| Formula | Case | Method | Remark | Infrared intensity per cell for polarization perpendicular to the surface [km/mol] |
|---|---|---|---|---|
| α-cristobalite SiO2(101) with a single-silanol density of 4.9 nm⁻² | band of the O-H stretch of hydrogen-bonded OH bonded to Si (one mode per cell) at the reacting site before the step Hf-O-H* + SiH3(NiPr2) → Hf-O-SiH3* + HNiPr2 (earlier: HfCl4 binds at O-H and loses Cl as HCl, then H2O replaces the grafted group's Cl with OH, releasing HCl (three times)), 1.6 nm² per periodic cell | r2SCAN+rVV10 | not checked against measurements | 250 |
| Si(100)-(2×1), with one NH2 and one H on each dimer, and every NH2 on the same side of the row | band of the Si-N stretch of NH2 bonded to Si (mixed with the motion of the slab's own bonds; 4 modes per cell), 1.2 nm² cell | DFT (PBEsol) | not checked against measurements | 39 |
| (0001)-oriented β-Si3N4 with 6.0 NH2 and 6.0 NH surface species per nm² | band of the twist of SiH2 bonded to I and N (mixed with the bend of NH bonded to two Si; skeletal bend at SiH2 bonded to I and N; one mode per cell) at the reacting site after the step N-H* + SiH2I2 → N-SiH2I* + HI, 1.5 nm² per periodic cell | DFT (PBEsol) | not checked against measurements; the product may have lower forms | 58 |
| Ge(100)-(2×1), with one OH and one H on each dimer, and every OH on the same side of the row | band of the bend of GeH bonded to three Ge (8 modes per cell), 1.3 nm² cell | r2SCAN+rVV10 | not checked against measurements; this method's intensities are noisy on Si and Ge, and weak ones by twofold or more | 3.6 |
| hydroxylated α-Al2O3(0001) surface with 15.3 bridging OH groups per nm² | band of the antisymmetric C-H stretch of CH3 bonded to O (one mode per cell) at the reacting site after the step O-H* + Hf(MeCp)2Me(OMe) → O-Hf(MeCp)2(OMe)* + CH4, 1.4 nm² per periodic cell | r2SCAN+rVV10 | not checked against measurements; the product may have lower forms | 6.5 |